Calculated properties

Formula	Symmetry	Functional	Remark	Result
ScZr2Zn	I-4m2	PET-OMAD-S (machine-learned potential)	doubtful: the cell is unstable against strain in DFT	elastic constant C44 40.88 GPa; Poisson's ratio (Hill average) 0.290; longitudinal speed of sound in a polycrystal 4.574 km/s; transverse speed of sound in a polycrystal 2.488 km/s; elastic Debye temperature 305.5 K
tetragonal BiLiOSr2	P4/mmm	SevenNet-0+D3(BJ) (machine-learned potential)	-	elastic constant C44 32.22 GPa; Poisson's ratio (Hill average) 0.270; longitudinal speed of sound in a polycrystal 3.844 km/s; transverse speed of sound in a polycrystal 2.159 km/s; elastic Debye temperature 249.4 K
trigonal As2Be2Zn	P3m1	PET-OMat-S (machine-learned potential)	-	elastic constant C44 16.35 GPa; Poisson's ratio (Hill average) 0.296; longitudinal speed of sound in a polycrystal 4.612 km/s; transverse speed of sound in a polycrystal 2.484 km/s; elastic Debye temperature 316.2 K
tetragonal CMgMnNi2	P4/mmm	r2SCAN	not the ground state; doubtful	elastic constant C44 50.36 GPa; Poisson's ratio (Hill average) 0.294; longitudinal speed of sound in a polycrystal 6.329 km/s; transverse speed of sound in a polycrystal 3.417 km/s; elastic Debye temperature 501.6 K
cubic ordered PdIn0.5Ga0.5	Fm-3m	PBEsol	-	elastic constant C44 24.77 GPa; Drude plasma energy (mean over directions) 7.220 eV; resistivity times mean free path, ρλ (mean over directions) 9.036 10⁻¹⁶ Ω m²; Poisson's ratio (Hill average) 0.437; longitudinal speed of sound in a polycrystal 4.017 km/s; transverse speed of sound in a polycrystal 1.347 km/s
Cd7Se6Te	R3m	Stillinger-Weber (force field)	-	elastic constant C44 26.75 GPa; Poisson's ratio (Hill average) 0.265; longitudinal speed of sound in a polycrystal 3.926 km/s; transverse speed of sound in a polycrystal 2.221 km/s; elastic Debye temperature 240.8 K
tetragonal C2N2NbTi3	P4mm	PET-OMAD-S (machine-learned potential)	-	elastic constant C44 132.3 GPa; Poisson's ratio (Hill average) 0.238; longitudinal speed of sound in a polycrystal 8.933 km/s; transverse speed of sound in a polycrystal 5.240 km/s; elastic Debye temperature 804.9 K
trigonal Al2AsGaSb2	P3m1	PET-OMat-S (machine-learned potential)	-	elastic constant C44 24.79 GPa; Poisson's ratio (Hill average) 0.255; Vickers hardness (empirical estimate) 4.499 GPa; longitudinal speed of sound in a polycrystal 4.552 km/s; transverse speed of sound in a polycrystal 2.611 km/s; elastic Debye temperature 284.4 K
tetragonal FeMn2Ta3	P4/mmm	MACE-MPA-0 (machine-learned potential)	-	elastic constant C44 94.35 GPa; Poisson's ratio (Hill average) 0.315; longitudinal speed of sound in a polycrystal 5.296 km/s; transverse speed of sound in a polycrystal 2.753 km/s; elastic Debye temperature 377.7 K
trigonal BaS3Sn2	P-3m1	PET-MAD-S 1.6 (machine-learned potential)	-	elastic constant C44 38.42 GPa; Poisson's ratio (Hill average) 0.271; longitudinal speed of sound in a polycrystal 4.174 km/s; transverse speed of sound in a polycrystal 2.339 km/s; elastic Debye temperature 256.9 K
trigonal N6Ta2TiW3	P3m1	PET-OMat-S (machine-learned potential)	-	elastic constant C44 130.8 GPa; Poisson's ratio (Hill average) 0.278; longitudinal speed of sound in a polycrystal 6.322 km/s; transverse speed of sound in a polycrystal 3.504 km/s; elastic Debye temperature 530.8 K
hexagonal AgAuRb2Te2	P-6m2	MACE-MPA-0 (machine-learned potential)	-	elastic constant C44 8.75 GPa; Poisson's ratio (Hill average) 0.272; longitudinal speed of sound in a polycrystal 2.718 km/s; transverse speed of sound in a polycrystal 1.521 km/s; elastic Debye temperature 153.0 K
tetragonal ordered AgI0.75Br0.25	I-42m	SevenNet-0 (machine-learned potential)	-	elastic constant C44 7.18 GPa; Poisson's ratio (Hill average) 0.403; longitudinal speed of sound in a polycrystal 2.376 km/s; transverse speed of sound in a polycrystal 0.956 km/s; elastic Debye temperature 98.29 K
AgCu2AsTe4	I-42m	HSE06	-	elastic constant C44 28.38 GPa; Poisson's ratio (Hill average) 0.316; longitudinal speed of sound in a polycrystal 3.552 km/s; transverse speed of sound in a polycrystal 1.841 km/s; elastic Debye temperature 201.6 K
Cs2MgSiS4	I-42m	PET-OMAD-S (machine-learned potential)	-	elastic constant C44 6.18 GPa; Poisson's ratio (Hill average) 0.309; longitudinal speed of sound in a polycrystal 3.432 km/s; transverse speed of sound in a polycrystal 1.805 km/s; elastic Debye temperature 199.8 K
rhombohedral BaGaInPd	R3m	PET-MAD-S 1.6 (machine-learned potential)	-	elastic constant C44 21.13 GPa; Poisson's ratio (Hill average) 0.322; longitudinal speed of sound in a polycrystal 3.505 km/s; transverse speed of sound in a polycrystal 1.794 km/s; elastic Debye temperature 199.8 K